Simulation summary

When ordered Sn0.3Si0.7 (I-4m2, tetragonal) (at 1.5 gigapascals) is calculated with LAK, the computed E_gap is 0.00 eV.
We ran DFT (PBEsol) on B2 CoFe (remark: without LO-TO splitting) and found that its highest Γ-point phonon frequency is 253 cm-1.
When CsK2InCl4 (P2/m) (on the lattice of RbK2InCl4) is calculated with HSE06 hybrid DFT, the computed minimum direct band gap is 4.416 eV.
When Al4Ge2La3 (P-62m, hexagonal) is calculated with DFT (PBEsol) (remark: doubtful), the ρ_ab (phonon-limited, 300 K) is 107.1 uOhm cm, the phonon-limited electrical resistivity ρ_c at 300 K is 30.48 uOhm cm, the electron-phonon mass enhancement parameter λ is 0.231 and the electronic mean free path ℓ at 300 K is 7.764 nm.